Simulation summary

Calculations on delafossite copper indium oxide with DFT (r2SCAN) yield a fixed-lattice el-ph contribution to dE_g/dT at 300 K of -0.38 meV/K, an electron-phonon zero-point renormalization of the band gap (fixed lattice) of -199 meV and a constant-volume vibrational band-gap renormalisation at 300 K of -273 meV. Calculations on MgInF5 (C2/c) with DFT (r2SCAN) yield a temperature derivative of the energy gap at 300 K of -2.07 meV/K, a zero-point renormalisation (ZPR) of Eg of -890 meV, a band gap renormalization at 300 K of -1246 meV, a ΔEg (0 K → 300 K) of -356 meV and a ⟨ε∞⟩ of 2.10. Calculations on Zn2Mo3O8 (P63mc) with DFT (r2SCAN) yield a temperature derivative of the energy gap at 300 K of -0.71 meV/K, a zero-point renormalisation (ZPR) of Eg of -630 meV, a band gap renormalization at 300 K of -738 meV, a ΔEg (0 K → 300 K) of -108 meV and a ⟨ε∞⟩ of 6.20. With DFT (r2SCAN), we obtain for AlZn2AgS4 (No. 121) a temperature derivative of the energy gap at 300 K of -0.48 meV/K, a zero-point renormalisation (ZPR) of Eg of -144 meV, a band gap renormalization at 300 K of -223 meV, a ΔEg (0 K → 300 K) of -79 meV and a ⟨ε∞⟩ of 5.40. Calculations on Li2In2SiS6 (Cc) with DFT (r2SCAN) yield a temperature derivative of the energy gap at 300 K of -0.84 meV/K, a zero-point renormalisation (ZPR) of Eg of -201 meV, a band gap renormalization at 300 K of -368 meV, a ΔEg (0 K → 300 K) of -167 meV and a ⟨ε∞⟩ of 4.70. Calculations on ScAgSe2 (No. 19) with DFT (r2SCAN) yield a lattice dilation term of the bandgap temperature coefficient at 300 K of 0.08 meV/K, a lattice expansion contribution to the zero-point renormalization of the band gap of 7 meV and a thermal expansion (TE) correction to the static-lattice bandgap at 300 K of 28 meV. With DFT (r2SCAN), we obtain for Sc3YO6 (No. 11) a temperature derivative of the energy gap at 300 K of -0.23 meV/K, a zero-point renormalisation (ZPR) of Eg of -394 meV, a band gap renormalization at 300 K of -414 meV, a ΔEg (0 K → 300 K) of -20 meV and a ⟨ε∞⟩ of 4.50. Calculations on SrTiO3 (strontium titanate) (No. 11) with DFT (r2SCAN) yield a fixed-lattice el-ph contribution to dE_g/dT at 300 K of -1.08 meV/K, an electron-phonon zero-point renormalization of the band gap (fixed lattice) of -797 meV and a constant-volume vibrational band-gap renormalisation at 300 K of -968 meV. With DFT (r2SCAN), we obtain for α-yttrium fluorosulfide (No. 129) a lattice dilation term of the bandgap temperature coefficient at 300 K of 0.10 meV/K, a lattice expansion contribution to the zero-point renormalization of the band gap of 18 meV and a thermal expansion (TE) correction to the static-lattice bandgap at 300 K of 38 meV.